First-principles data

- polar orthorhombic (Pca21) ZrO2 with Ga on 6.25% of the cation sites and compensating vacancies on 1.56% of the O sites, (001) film at -3% biaxial strain, one quasi-random Zr30Ga2O63 cell, uniform polarization reversal with the polar and spacer layers swapping roles: HSE06 on r²SCAN+rVV10 geometries (remark: not checked against measurements) barrier height for polarization switching 37.5 meV per formula unit